hexagonal Al$_{2}$Ti (P6$_{2}$22, No. 180) by HISS => lowest optical phonon frequency at Γ (imaginary shown as negative) -107.1 cm-1